Simulation summary

Janus PtSeS (space group P3m1) | vdW-DF3-opt2 | density: 8.90 g/cm³ | energy above competing phases: 11 meV/atom | states at Fermi level: 0.15 per eV per atom
hexagonal TiMo4B15 (space group P-62m) | PBE | volume: 8.2 Å³/atom
Na3MnSb2 (space group I-42d) | r2SCAN | formation energy: -0.39 eV/atom
monoclinic CsPd2Br5 (space group C2/c) | r²SCAN+rVV10 | formation energy: -0.77 eV/atom
hexagonal HfCoGa (space group P-62m), no spin | r2SCAN | formation energy: -0.49 eV/atom
rhombohedral SrCaSn2N4 (space group R-3m) | HSE06 | computed band gap: 2.54 eV
monoclinic CuCrBr5 (space group C2/m) | r²SCAN+rVV10 | computed least direct gap: 0.77 eV
BaCo4SnO7 (space group F-43m) | r²SCAN+U | net magnetic moment: 0.00 μB/atom